With r2SCAN, we obtain for InCd3 (Pm-3m) (+2.4% (001) biaxial strain) a cell volume per atom of 23.3 Å3/atom.
With r2SCAN, we obtain for CaCoGe (P4/nmm) a cell volume per atom of 18.7 Å3/atom.
Calculations on NiLiNa2H6 (Fm-3m) (P = 3 GPa) with MACE-MPA-0 (machine-learned potential) yield a cell volume per atom of 8.6 Å3/atom.
Calculations on PtSrSbAs (Cm) with PBEsol yield a cell volume per atom of 24.0 Å3/atom.